Relaxed structures from a DFT study of Ru substituting for Mo at the coincidence interface of tetragonal MoSi2(110) with Ti-terminated TiN(111)

They can include metastable forms and reference structures, such as a clean host or a free molecule. Learned potentials proposed many of the starting structures, and made any amorphous part.

A periodic cell (Mo23N27RuSi48Ti36), relaxed in r2SCAN with the first 30 atoms held:
135
Lattice="9.0347 0 0 4.4959 7.8367 0 1.122 0.6498 23.1592" pbc="T T T"
N 4.575 0.824 18.735
N 7.619 0.826 18.731
N 10.599 6.022 18.735
N 1.582 0.815 18.808
N 3.077 3.427 18.798
N 6.093 3.426 18.796
N 9.101 3.43 18.808
N 4.576 6.045 18.796
N 7.597 6.046 18.795
Ti 10.593 7.781 19.708
Ti 4.598 2.538 19.904
Ti 7.581 2.529 19.942
Ti 9.111 5.201 19.949
Ti 12.098 5.189 19.904
Ti 7.618 7.779 19.949
Ti 13.574 7.781 19.942
Ti 10.602 2.553 20.034
Ti 6.102 5.18 20.008
Si 3.794 1.314 22.154
Si 8.425 1.292 22.162
Si 6.063 2.586 22.18
Si 10.635 5.101 22.154
Si 12.868 6.437 22.18
Si 8.304 6.455 22.191
Mo 10.596 7.782 22.228
Mo 3.839 3.869 22.322
Mo 8.341 3.868 22.303
Mo 6.079 7.775 22.303
Si 10.629 2.568 22.502
Si 6.068 5.16 22.481
Mo 3.845 1.25 1.345
Si 6.102 2.562 1.35
Si 8.348 3.868 1.348
Mo 10.604 5.179 1.345
Si 3.831 6.484 1.35
Si 8.359 6.487 1.301
Si 6.082 7.782 1.349
Si 10.591 7.78 1.294
Mo 8.345 1.247 1.385
Si 1.606 2.577 1.418
Si 3.814 3.855 1.41
Mo 6.106 5.183 1.381
Si 2.733 0.606 3.621
Si 7.233 0.604 3.63
Si 4.959 1.895 3.619
Si 9.47 1.9 3.635
Mo 2.709 3.216 3.637
Mo 7.225 3.215 3.63
Si 4.983 4.533 3.637
Si 9.491 4.536 3.621
Si 7.212 5.824 3.63
Si 11.717 5.825 3.619
Mo 4.955 7.134 3.63
Mo 9.472 7.133 3.619
Mo 3.842 1.258 5.893
Mo 8.357 1.256 5.884
Si 6.108 2.573 5.9
Si 10.631 2.572 5.893
Si 3.828 3.865 5.884
Si 8.338 3.866 5.898
Mo 6.092 5.177 5.895
Mo 10.608 5.174 5.892
Si 8.358 6.489 5.874
Si 12.876 6.486 5.9
Si 6.073 7.777 5.898
Si 10.58 7.776 5.886
Si 7.254 0.618 8.12
Si 9.458 1.894 8.108
Si 2.718 0.6 8.184
Si 4.968 1.914 8.186
Mo 2.734 3.232 8.155
Mo 7.226 3.217 8.165
Si 4.964 4.524 8.161
Si 9.477 4.529 8.184
Si 7.218 5.83 8.154
Si 11.736 5.827 8.186
Mo 4.955 7.137 8.164
Mo 9.448 7.121 8.156
Si 10.586 2.548 10.188
Ru 6.095 5.184 10.193
Si 10.621 7.802 10.213
Mo 3.847 1.253 10.389
Mo 8.351 1.253 10.373
Mo 10.605 5.182 10.389
Si 6.122 2.606 10.54
Si 8.357 6.488 10.528
Si 12.908 6.484 10.537
Si 6.054 7.818 10.549
Si 3.764 3.828 10.554
Si 8.361 3.832 10.551
Ti 10.626 2.566 12.657
Ti 10.579 7.771 12.686
Ti 4.588 2.564 12.76
Ti 7.605 2.56 12.793
Ti 6.086 5.166 12.757
Ti 9.092 5.17 12.756
Ti 12.115 5.168 12.759
Ti 7.58 7.777 12.755
Ti 13.613 7.786 12.791
N 3.086 1.683 13.89
N 6.095 1.691 13.891
N 9.112 1.689 13.9
N 4.588 4.302 13.905
N 7.59 4.303 13.904
N 10.605 4.303 13.89
N 6.083 6.904 13.902
N 9.085 6.907 13.896
N 12.108 6.909 13.891
Ti 1.58 0.823 15.101
Ti 4.597 0.814 15.064
Ti 7.597 0.812 15.079
Ti 3.076 3.427 15.09
Ti 6.087 3.432 15.107
Ti 9.108 3.425 15.1
Ti 4.579 6.035 15.106
Ti 7.587 6.039 15.103
Ti 10.602 6.045 15.064
N 4.577 2.565 16.336
N 7.61 2.565 16.338
N 10.611 2.558 16.341
N 9.097 5.159 16.337
N 12.11 5.158 16.336
N 7.574 7.786 16.337
N 10.594 7.781 16.304
N 13.62 7.788 16.338
N 6.09 5.172 16.359
Ti 6.1 1.705 17.544
Ti 9.076 6.902 17.544
Ti 12.121 6.907 17.544
Ti 3.085 1.689 17.579
Ti 9.106 1.686 17.587
Ti 4.594 4.306 17.613
Ti 7.588 4.3 17.628
Ti 10.608 4.3 17.579
Ti 6.079 6.906 17.628

A periodic cell (Mo23N27RuSi48Ti36), relaxed in r2SCAN with the first 30 atoms held:
135
Lattice="9.0347 0 0 4.4959 7.8367 0 1.122 0.6498 23.1592" pbc="T T T"
N 4.575 0.824 18.735
N 7.619 0.826 18.731
N 10.599 6.022 18.735
N 1.582 0.815 18.808
N 3.077 3.427 18.798
N 6.093 3.426 18.796
N 9.101 3.43 18.808
N 4.576 6.045 18.796
N 7.597 6.046 18.795
Ti 10.593 7.781 19.708
Ti 4.598 2.538 19.904
Ti 7.581 2.529 19.942
Ti 9.111 5.201 19.949
Ti 12.098 5.189 19.904
Ti 7.618 7.779 19.949
Ti 13.574 7.781 19.942
Ti 10.602 2.553 20.034
Ti 6.102 5.18 20.008
Si 3.794 1.314 22.154
Si 8.425 1.292 22.162
Si 6.063 2.586 22.18
Si 10.635 5.101 22.154
Si 12.868 6.437 22.18
Si 8.304 6.455 22.191
Mo 10.596 7.782 22.228
Mo 3.839 3.869 22.322
Mo 8.341 3.868 22.303
Mo 6.079 7.775 22.303
Si 10.629 2.568 22.502
Si 6.068 5.16 22.481
Mo 3.845 1.249 1.347
Si 6.102 2.562 1.348
Si 8.347 3.868 1.347
Mo 10.604 5.179 1.347
Si 3.832 6.483 1.348
Si 8.358 6.487 1.298
Si 6.081 7.781 1.347
Si 10.589 7.779 1.292
Mo 8.345 1.246 1.386
Si 1.607 2.577 1.416
Si 3.814 3.855 1.409
Mo 6.106 5.182 1.384
Si 2.733 0.604 3.618
Si 7.233 0.603 3.623
Si 4.957 1.894 3.616
Si 9.469 1.898 3.628
Mo 2.709 3.216 3.638
Mo 7.225 3.214 3.634
Si 4.984 4.533 3.641
Si 9.491 4.536 3.618
Si 7.21 5.823 3.635
Si 11.716 5.824 3.616
Mo 4.954 7.133 3.634
Mo 9.47 7.132 3.621
Mo 3.841 1.257 5.894
Mo 8.357 1.255 5.888
Si 6.107 2.576 5.898
Si 10.633 2.573 5.878
Si 3.832 3.867 5.889
Si 8.334 3.867 5.896
Mo 6.091 5.175 5.91
Mo 10.607 5.173 5.893
Si 8.353 6.485 5.882
Si 12.88 6.482 5.898
Si 6.072 7.772 5.896
Si 10.575 7.772 5.869
Si 7.247 0.612 8.087
Si 9.466 1.897 8.08
Mo 2.714 3.22 8.14
Mo 9.465 7.129 8.147
Si 2.719 0.6 8.171
Si 4.964 1.909 8.17
Mo 7.226 3.213 8.189
Si 4.974 4.529 8.224
Si 9.48 4.527 8.17
Si 7.202 5.819 8.222
Si 11.731 5.824 8.17
Mo 4.954 7.136 8.189
Ru 8.354 1.254 10.235
Si 10.608 2.559 10.18
Si 10.61 7.793 10.209
Mo 3.846 1.251 10.364
Mo 6.083 5.171 10.449
Mo 10.604 5.18 10.364
Si 6.132 2.521 10.498
Si 3.769 3.831 10.52
Si 8.401 3.793 10.524
Si 8.376 6.498 10.498
Si 12.843 6.532 10.498
Si 6.042 7.867 10.524
Ti 10.632 2.572 12.64
Ti 4.619 2.592 12.73
Ti 9.065 5.168 12.73
Ti 12.153 5.183 12.73
Ti 7.565 7.758 12.729
Ti 10.564 7.764 12.678
Ti 7.575 2.588 12.766
Ti 13.621 7.75 12.766
Ti 6.088 5.173 12.97
N 9.112 1.692 13.847
N 3.086 1.69 13.866
N 6.091 1.687 13.884
N 4.565 4.29 13.945
N 7.612 4.287 13.932
N 10.608 4.302 13.866
N 6.078 6.936 13.932
N 9.088 6.91 13.889
N 12.101 6.91 13.885
Ti 4.596 0.823 15.045
Ti 10.607 6.042 15.045
Ti 1.567 0.813 15.094
Ti 7.596 0.813 15.053
Ti 3.079 3.43 15.088
Ti 6.089 3.415 15.132
Ti 9.093 3.42 15.094
Ti 4.564 6.047 15.133
Ti 7.604 6.05 15.132
N 4.568 2.558 16.336
N 7.617 2.557 16.337
N 10.61 2.558 16.336
N 9.106 5.155 16.334
N 12.099 5.154 16.336
N 7.574 7.798 16.334
N 10.591 7.78 16.296
N 13.616 7.8 16.337
N 6.091 5.173 16.38
Ti 6.101 1.704 17.539
Ti 9.077 6.902 17.542
Ti 12.121 6.909 17.538
Ti 3.084 1.687 17.578
Ti 9.107 1.687 17.587
Ti 4.592 4.305 17.617
Ti 7.589 4.3 17.631
Ti 10.606 4.3 17.578
Ti 6.079 6.907 17.631

A periodic cell (Mo23N27RuSi48Ti36), relaxed in r2SCAN with the first 30 atoms held:
135
Lattice="9.0347 0 0 4.4959 7.8367 0 1.122 0.6498 23.1592" pbc="T T T"
N 4.575 0.824 18.735
N 7.619 0.826 18.731
N 10.599 6.022 18.735
N 1.582 0.815 18.808
N 3.077 3.427 18.798
N 6.093 3.426 18.796
N 9.101 3.43 18.808
N 4.576 6.045 18.796
N 7.597 6.046 18.795
Ti 10.593 7.781 19.708
Ti 4.598 2.538 19.904
Ti 7.581 2.529 19.942
Ti 9.111 5.201 19.949
Ti 12.098 5.189 19.904
Ti 7.618 7.779 19.949
Ti 13.574 7.781 19.942
Ti 10.602 2.553 20.034
Ti 6.102 5.18 20.008
Si 3.794 1.314 22.154
Si 8.425 1.292 22.162
Si 6.063 2.586 22.18
Si 10.635 5.101 22.154
Si 12.868 6.437 22.18
Si 8.304 6.455 22.191
Mo 10.596 7.782 22.228
Mo 3.839 3.869 22.322
Mo 8.341 3.868 22.303
Mo 6.079 7.775 22.303
Si 10.629 2.568 22.502
Si 6.068 5.16 22.481
Mo 3.845 1.247 1.346
Si 6.102 2.56 1.348
Si 8.347 3.866 1.346
Mo 10.604 5.177 1.346
Si 3.832 6.481 1.347
Si 8.358 6.485 1.298
Si 6.081 7.779 1.346
Si 10.59 7.777 1.292
Mo 8.345 1.245 1.386
Si 1.607 2.575 1.416
Si 3.814 3.853 1.409
Mo 6.106 5.18 1.384
Si 2.733 0.601 3.618
Si 7.233 0.599 3.624
Si 4.958 1.89 3.616
Si 9.47 1.895 3.63
Mo 2.71 3.212 3.637
Mo 7.225 3.21 3.634
Si 4.984 4.529 3.64
Si 9.491 4.532 3.615
Si 7.21 5.819 3.634
Si 11.716 5.82 3.613
Mo 4.954 7.13 3.634
Mo 9.471 7.129 3.619
Mo 8.357 1.249 5.887
Mo 3.842 1.252 5.895
Si 6.11 2.571 5.899
Si 10.632 2.565 5.882
Si 3.835 3.861 5.887
Si 8.331 3.86 5.892
Mo 6.092 5.17 5.907
Mo 10.608 5.168 5.89
Si 8.351 6.48 5.877
Si 12.883 6.478 5.894
Si 6.07 7.766 5.896
Si 10.578 7.77 5.873
Si 7.251 0.607 8.109
Si 9.46 1.887 8.098
Mo 2.717 3.223 8.136
Si 9.481 4.52 8.143
Si 11.733 5.816 8.142
Mo 9.462 7.113 8.137
Si 2.721 0.593 8.167
Si 4.964 1.902 8.168
Mo 7.235 3.224 8.195
Si 4.97 4.518 8.227
Si 7.208 5.815 8.22
Mo 4.946 7.111 8.193
Si 10.6 2.517 10.163
Si 10.613 7.794 10.193
Mo 8.35 1.241 10.346
Ru 10.608 5.168 10.274
Mo 3.846 1.244 10.366
Mo 6.091 5.167 10.444
Si 6.125 2.529 10.512
Si 3.738 3.823 10.519
Si 8.407 3.8 10.536
Si 8.401 6.488 10.488
Si 12.842 6.509 10.509
Si 6.051 7.836 10.534
Ti 10.619 2.557 12.631
Ti 4.598 2.589 12.733
Ti 9.053 5.178 12.737
Ti 12.155 5.174 12.738
Ti 7.576 7.744 12.726
Ti 10.583 7.793 12.666
Ti 7.589 2.577 12.775
Ti 13.619 7.76 12.773
Ti 6.089 5.176 12.968
N 10.606 4.303 13.837
N 3.084 1.687 13.865
N 6.093 1.69 13.889
N 9.114 1.691 13.876
N 4.563 4.295 13.934
N 7.614 4.294 13.934
N 6.084 6.934 13.942
N 9.089 6.912 13.884
N 12.105 6.912 13.884
Ti 4.596 0.816 15.043
Ti 10.605 6.048 15.042
Ti 1.58 0.821 15.096
Ti 7.601 0.811 15.06
Ti 3.074 3.441 15.084
Ti 6.086 3.418 15.132
Ti 9.105 3.438 15.094
Ti 4.566 6.047 15.137
Ti 7.603 6.052 15.133
N 4.569 2.559 16.332
N 7.617 2.561 16.335
N 10.611 2.56 16.338
N 9.108 5.158 16.334
N 12.099 5.156 16.334
N 7.576 7.799 16.337
N 10.592 7.784 16.296
N 13.618 7.801 16.34
N 6.091 5.173 16.381
Ti 6.1 1.703 17.542
Ti 9.076 6.902 17.541
Ti 12.119 6.907 17.538
Ti 3.087 1.69 17.577
Ti 9.105 1.687 17.587
Ti 4.592 4.306 17.617
Ti 7.588 4.3 17.632
Ti 10.608 4.299 17.579
Ti 6.078 6.908 17.632

A periodic cell (Mo23N27RuSi48Ti36), relaxed in r2SCAN with the first 30 atoms held:
135
Lattice="9.0347 0 0 4.4959 7.8367 0 1.122 0.6498 23.1592" pbc="T T T"
N 4.575 0.824 18.735
N 7.619 0.826 18.731
N 10.599 6.022 18.735
N 1.582 0.815 18.808
N 3.077 3.427 18.798
N 6.093 3.426 18.796
N 9.101 3.43 18.808
N 4.576 6.045 18.796
N 7.597 6.046 18.795
Ti 10.593 7.781 19.708
Ti 4.598 2.538 19.904
Ti 7.581 2.529 19.942
Ti 9.111 5.201 19.949
Ti 12.098 5.189 19.904
Ti 7.618 7.779 19.949
Ti 13.574 7.781 19.942
Ti 10.602 2.553 20.034
Ti 6.102 5.18 20.008
Si 3.794 1.314 22.154
Si 8.425 1.292 22.162
Si 6.063 2.586 22.18
Si 10.635 5.101 22.154
Si 12.868 6.437 22.18
Si 8.304 6.455 22.191
Mo 10.596 7.782 22.228
Mo 3.839 3.869 22.322
Mo 8.341 3.868 22.303
Mo 6.079 7.775 22.303
Si 10.629 2.568 22.502
Si 6.068 5.16 22.481
Mo 3.842 1.253 1.348
Si 6.099 2.567 1.345
Si 8.343 3.873 1.343
Mo 10.601 5.183 1.348
Si 3.829 6.488 1.343
Si 8.355 6.491 1.295
Si 6.077 7.785 1.343
Si 10.586 7.784 1.288
Mo 8.342 1.252 1.388
Si 1.604 2.582 1.413
Si 3.81 3.86 1.406
Mo 6.102 5.186 1.386
Si 2.728 0.615 3.609
Si 7.224 0.612 3.619
Si 4.951 1.903 3.612
Si 9.463 1.91 3.624
Mo 2.703 3.225 3.637
Mo 7.218 3.223 3.639
Si 4.977 4.542 3.635
Si 9.484 4.544 3.614
Si 7.204 5.832 3.629
Si 11.707 5.832 3.607
Mo 4.947 7.143 3.635
Mo 9.463 7.141 3.619
Mo 3.826 1.266 5.893
Mo 8.353 1.257 5.892
Si 6.098 2.59 5.894
Si 10.623 2.581 5.879
Si 3.822 3.883 5.883
Si 8.323 3.88 5.893
Mo 6.074 5.201 5.917
Mo 10.604 5.189 5.893
Si 8.341 6.499 5.875
Si 12.865 6.494 5.876
Si 6.066 7.789 5.874
Si 10.57 7.784 5.87
Si 7.228 0.641 8.096
Si 9.444 1.923 8.088
Mo 2.71 3.239 8.126
Ru 4.941 7.145 8.1
Mo 9.445 7.14 8.129
Si 2.713 0.617 8.163
Si 4.954 1.926 8.165
Mo 7.205 3.243 8.168
Si 4.958 4.539 8.217
Si 9.466 4.542 8.165
Si 7.196 5.837 8.212
Si 11.715 5.834 8.161
Si 10.583 2.563 10.166
Si 10.609 7.809 10.192
Mo 8.356 1.242 10.299
Mo 3.832 1.264 10.352
Mo 6.041 5.249 10.402
Mo 10.597 5.198 10.351
Si 6.124 2.558 10.507
Si 3.746 3.842 10.525
Si 8.379 3.815 10.529
Si 8.367 6.519 10.498
Si 12.812 6.535 10.54
Si 6.058 7.9 10.584
Ti 10.63 2.551 12.633
Ti 4.608 2.583 12.737
Ti 9.073 5.169 12.737
Ti 10.589 7.758 12.666
Ti 7.594 2.57 12.775
Ti 12.148 5.167 12.751
Ti 13.63 7.74 12.775
Ti 7.581 7.751 12.751
Ti 6.098 5.16 12.943
N 3.093 1.68 13.871
N 6.099 1.68 13.882
N 9.117 1.679 13.871
N 4.577 4.284 13.941
N 7.617 4.284 13.934
N 10.61 4.295 13.868
N 6.092 6.918 13.94
N 9.095 6.903 13.892
N 12.11 6.903 13.896
Ti 10.608 6.041 15.05
Ti 1.581 0.811 15.101
Ti 4.604 0.813 15.051
Ti 7.603 0.804 15.061
Ti 3.084 3.422 15.091
Ti 6.094 3.41 15.131
Ti 9.106 3.422 15.097
Ti 4.573 6.035 15.134
Ti 7.609 6.037 15.132
N 4.573 2.556 16.336
N 7.621 2.555 16.338
N 10.614 2.553 16.339
N 9.109 5.151 16.339
N 12.104 5.151 16.338
N 7.579 7.792 16.338
N 10.597 7.777 16.298
N 13.621 7.793 16.34
N 6.095 5.168 16.379
Ti 6.101 1.702 17.542
Ti 9.078 6.901 17.544
Ti 12.121 6.906 17.543
Ti 3.087 1.687 17.58
Ti 9.108 1.685 17.587
Ti 4.594 4.303 17.618
Ti 7.59 4.298 17.633
Ti 10.609 4.298 17.579
Ti 6.081 6.907 17.633

A periodic cell (Mo23N27RuSi48Ti36), relaxed in r2SCAN with the first 30 atoms held:
135
Lattice="9.0347 0 0 4.4959 7.8367 0 1.122 0.6498 23.1592" pbc="T T T"
N 4.575 0.824 18.735
N 7.619 0.826 18.731
N 10.599 6.022 18.735
N 1.582 0.815 18.808
N 3.077 3.427 18.798
N 6.093 3.426 18.796
N 9.101 3.43 18.808
N 4.576 6.045 18.796
N 7.597 6.046 18.795
Ti 10.593 7.781 19.708
Ti 4.598 2.538 19.904
Ti 7.581 2.529 19.942
Ti 9.111 5.201 19.949
Ti 12.098 5.189 19.904
Ti 7.618 7.779 19.949
Ti 13.574 7.781 19.942
Ti 10.602 2.553 20.034
Ti 6.102 5.18 20.008
Si 3.794 1.314 22.154
Si 8.425 1.292 22.162
Si 6.063 2.586 22.18
Si 10.635 5.101 22.154
Si 12.868 6.437 22.18
Si 8.304 6.455 22.191
Mo 10.596 7.782 22.228
Mo 3.839 3.869 22.322
Mo 8.341 3.868 22.303
Mo 6.079 7.775 22.303
Si 10.629 2.568 22.502
Si 6.068 5.16 22.481
Si 6.104 2.562 1.345
Si 8.348 3.868 1.343
Si 3.833 6.483 1.345
Si 8.36 6.487 1.295
Si 6.082 7.781 1.343
Si 10.59 7.779 1.288
Mo 3.846 1.25 1.35
Mo 8.346 1.246 1.389
Si 1.609 2.577 1.414
Si 3.814 3.855 1.407
Mo 6.106 5.182 1.386
Mo 10.605 5.178 1.35
Si 2.734 0.604 3.613
Si 7.236 0.604 3.618
Si 4.96 1.894 3.611
Si 9.471 1.899 3.626
Mo 2.711 3.216 3.646
Mo 7.227 3.213 3.634
Si 4.986 4.534 3.638
Si 9.492 4.535 3.613
Si 7.209 5.821 3.627
Si 11.718 5.824 3.611
Mo 4.956 7.134 3.634
Mo 9.472 7.131 3.624
Mo 3.852 1.241 5.907
Mo 8.352 1.251 5.885
Si 6.111 2.574 5.894
Si 10.633 2.571 5.882
Si 3.835 3.867 5.888
Si 8.334 3.87 5.892
Mo 6.099 5.179 5.909
Mo 10.6 5.189 5.907
Si 8.348 6.481 5.862
Si 12.88 6.485 5.894
Si 6.075 7.768 5.892
Si 10.583 7.776 5.859
Si 7.271 0.625 8.1
Si 9.462 1.894 8.094
Mo 2.719 3.221 8.124
Ru 9.469 7.13 8.101
Si 2.708 0.61 8.161
Si 4.963 1.928 8.16
Mo 7.221 3.225 8.163
Si 4.971 4.526 8.223
Si 9.483 4.511 8.161
Si 7.205 5.819 8.222
Si 11.748 5.811 8.161
Mo 4.963 7.125 8.164
Si 10.589 2.547 10.168
Si 10.601 7.787 10.168
Mo 3.855 1.221 10.327
Mo 8.339 1.243 10.322
Mo 10.584 5.202 10.327
Mo 6.092 5.175 10.428
Si 6.125 2.52 10.508
Si 3.744 3.815 10.52
Si 8.393 3.803 10.535
Si 12.84 6.525 10.508
Si 6.047 7.853 10.534
Si 8.366 6.491 10.551
Ti 10.622 2.566 12.628
Ti 4.608 2.588 12.731
Ti 12.145 5.174 12.731
Ti 7.567 7.755 12.75
Ti 10.571 7.768 12.655
Ti 7.583 2.577 12.773
Ti 9.064 5.171 12.75
Ti 13.615 7.761 12.773
Ti 6.092 5.175 12.959
N 3.086 1.689 13.863
N 6.093 1.686 13.883
N 9.109 1.689 13.872
N 4.567 4.291 13.936
N 7.609 4.291 13.94
N 10.608 4.302 13.862
N 6.081 6.931 13.94
N 9.086 6.908 13.894
N 12.101 6.911 13.884
Ti 4.6 0.819 15.046
Ti 10.606 6.047 15.046
Ti 1.576 0.816 15.099
Ti 7.593 0.811 15.057
Ti 3.078 3.429 15.084
Ti 6.087 3.417 15.131
Ti 9.1 3.426 15.099
Ti 4.566 6.045 15.132
Ti 7.602 6.049 15.137
N 4.569 2.559 16.334
N 7.616 2.558 16.338
N 10.611 2.559 16.338
N 9.107 5.155 16.338
N 12.1 5.155 16.334
N 7.575 7.798 16.338
N 10.592 7.781 16.297
N 13.616 7.798 16.338
N 6.09 5.173 16.38
Ti 6.1 1.703 17.541
Ti 9.076 6.902 17.544
Ti 12.12 6.909 17.541
Ti 3.085 1.689 17.578
Ti 9.106 1.687 17.587
Ti 4.591 4.305 17.616
Ti 7.588 4.299 17.633
Ti 10.608 4.3 17.578
Ti 6.079 6.907 17.634

A periodic cell (Mo23N27RuSi48Ti36), relaxed in r2SCAN with the first 30 atoms held:
135
Lattice="9.0347 0 0 4.4959 7.8367 0 1.122 0.6498 23.1592" pbc="T T T"
N 4.575 0.824 18.735
N 7.619 0.826 18.731
N 10.599 6.022 18.735
N 1.582 0.815 18.808
N 3.077 3.427 18.798
N 6.093 3.426 18.796
N 9.101 3.43 18.808
N 4.576 6.045 18.796
N 7.597 6.046 18.795
Ti 10.593 7.781 19.708
Ti 4.598 2.538 19.904
Ti 7.581 2.529 19.942
Ti 9.111 5.201 19.949
Ti 12.098 5.189 19.904
Ti 7.618 7.779 19.949
Ti 13.574 7.781 19.942
Ti 10.602 2.553 20.034
Ti 6.102 5.18 20.008
Si 3.794 1.314 22.154
Si 8.425 1.292 22.162
Si 6.063 2.586 22.18
Si 10.635 5.101 22.154
Si 12.868 6.437 22.18
Si 8.304 6.455 22.191
Mo 10.596 7.782 22.228
Mo 3.839 3.869 22.322
Mo 8.341 3.868 22.303
Mo 6.079 7.775 22.303
Si 10.629 2.568 22.502
Si 6.068 5.16 22.481
Si 6.102 2.561 1.345
Si 8.346 3.867 1.343
Si 3.831 6.483 1.345
Si 8.358 6.486 1.296
Si 6.08 7.779 1.343
Si 10.589 7.778 1.289
Mo 3.845 1.247 1.351
Mo 8.345 1.246 1.389
Si 1.608 2.577 1.413
Si 3.812 3.853 1.406
Mo 6.104 5.181 1.387
Mo 10.603 5.179 1.351
Si 2.731 0.603 3.614
Si 7.231 0.601 3.621
Si 4.957 1.892 3.612
Si 9.466 1.896 3.623
Mo 2.708 3.214 3.642
Mo 7.223 3.212 3.635
Si 4.985 4.533 3.634
Si 9.489 4.534 3.614
Si 7.208 5.821 3.633
Si 11.715 5.823 3.611
Mo 4.953 7.132 3.635
Mo 9.469 7.13 3.631
Mo 3.829 1.271 5.908
Mo 8.361 1.256 5.886
Si 6.104 2.577 5.893
Si 10.626 2.568 5.869
Si 3.837 3.869 5.872
Si 8.333 3.861 5.893
Mo 6.083 5.169 5.909
Mo 10.615 5.154 5.908
Si 8.35 6.482 5.88
Si 12.88 6.477 5.893
Si 6.068 7.772 5.893
Si 10.576 7.771 5.872
Si 7.248 0.611 8.104
Si 9.438 1.879 8.093
Ru 2.71 3.216 8.1
Mo 9.459 7.124 8.126
Si 2.72 0.577 8.161
Si 4.977 1.896 8.16
Mo 7.215 3.222 8.164
Si 4.971 4.525 8.227
Si 9.462 4.537 8.161
Si 7.204 5.818 8.22
Si 11.728 5.839 8.16
Mo 4.957 7.12 8.164
Si 10.612 2.559 10.14
Si 10.619 7.796 10.195
Mo 3.836 1.28 10.327
Mo 8.362 1.256 10.321
Mo 10.626 5.155 10.327
Mo 6.082 5.168 10.431
Si 6.127 2.533 10.508
Si 8.407 3.797 10.535
Si 8.394 6.507 10.491
Si 12.853 6.519 10.509
Si 6.05 7.866 10.535
Si 3.772 3.831 10.578
Ti 10.631 2.571 12.62
Ti 9.068 5.176 12.728
Ti 7.574 7.756 12.728
Ti 10.58 7.774 12.661
Ti 4.613 2.591 12.75
Ti 7.592 2.581 12.774
Ti 12.15 5.177 12.751
Ti 13.624 7.767 12.775
Ti 6.091 5.175 12.961
N 3.09 1.688 13.861
N 6.101 1.689 13.887
N 9.118 1.694 13.87
N 4.571 4.293 13.946
N 7.616 4.295 13.935
N 10.609 4.305 13.861
N 6.088 6.935 13.935
N 9.091 6.911 13.885
N 12.108 6.917 13.888
Ti 4.602 0.82 15.045
Ti 10.607 6.048 15.045
Ti 1.584 0.819 15.096
Ti 7.6 0.815 15.06
Ti 3.081 3.43 15.09
Ti 6.091 3.42 15.135
Ti 9.106 3.431 15.096
Ti 4.571 6.046 15.136
Ti 7.606 6.051 15.129
N 4.572 2.559 16.336
N 7.62 2.56 16.338
N 10.612 2.559 16.338
N 9.108 5.158 16.335
N 12.102 5.156 16.336
N 7.579 7.798 16.336
N 10.594 7.782 16.297
N 13.62 7.801 16.339
N 6.093 5.175 16.381
Ti 6.101 1.704 17.542
Ti 9.077 6.903 17.542
Ti 12.121 6.909 17.541
Ti 3.086 1.69 17.578
Ti 9.108 1.688 17.587
Ti 4.593 4.306 17.618
Ti 7.59 4.3 17.632
Ti 10.609 4.301 17.578
Ti 6.08 6.909 17.633
